{"compound": "tetragonal YBi2Cu2O4Se2", "space_group": "I4/mmm", "method": "r2SCAN+rVV10", "remark": "without LO-TO splitting", "highest zone-center phonon [cm⁻¹]": 547}
{"compound": "rhombohedral YInS2", "space_group": "R3m", "method": "r2SCAN+rVV10", "remark": "without LO-TO splitting", "highest zone-center phonon [cm⁻¹]": 273}